{"compound": "Ru5Ni3 intermetallic", "space_group": "P3m1, #156", "system": "(11-20) surface, 4.0 Å thick", "method": "DFT (PBEsol)", "density of states N(E) averaged over approximately EF ± 0.2 eV [states/eV per atom]": 1.711, "DOS spin polarization near EF [%]": -10.32, "highest spin magnetic moment among all atomic sites [μB]": 0.562}
{"compound": "sodium beryllium phosphide NaBeP", "space_group": "P-6m2, #187", "method": "hybrid DFT (HSE06)", "calculated largest eigenvalue gap in the neighborhood of the Fermi level [eV]": 1.277, "calculated HOMO-LUMO energy gap ΔEHL [eV]": 1.277}
{"compound": "VIrAl2 intermetallic", "space_group": "Fm-3m, #225", "method": "DFT (PBEsol)", "lowest optical phonon frequency at Γ (imaginary shown as negative) [cm⁻¹]": 169.0}
{"compound": "Co3NiCu3", "space_group": "Imm2", "method": "BEEF-vdW", "total magnetic moment per atom [μB per atom]": 0.76}
{"compound": "LiHZnCO4", "space_group": "Pmn2_1, #31", "system": "Se_O (site 3 of 4), on 1 of 16 sublattice sites", "method": "DFT-LDA", "calculated largest eigenvalue gap in the neighborhood of the Fermi level [eV]": 2.841, "calculated HOMO-LUMO energy gap ΔEHL [eV]": 2.841}
{"compound": "Ni6Ag2SnPb11", "space_group": "Pm", "method": "DFT (r2SCAN)", "formation energy per atom [eV/atom]": 0.09}
{"compound": "beryllium zinc telluride BeZn4Te5", "space_group": "Cm, #8", "method": "PET-OMAD-S (machine-learned potential)", "V/N [A^3/atom]": 26.8}
{"compound": "RaSrHfSnO6", "space_group": "F-43m", "method": "hybrid DFT (HSE06)", "calculated largest eigenvalue gap in the neighborhood of the Fermi level [eV]": 5.561, "calculated HOMO-LUMO energy gap ΔEHL [eV]": 5.561}